DFT results

Crystal  Symmetry  Case  Method  Result
CaRuIrSi2  No. 119  (100)-oriented surface, 6.2 Å slab  DFT (PBEsol)  surface energy σ 2.14 J m-2
Sr2PtZn  No. 11  (100)-oriented surface, 11.5 Å slab  DFT (r2SCAN)  workfunction 3.06 eV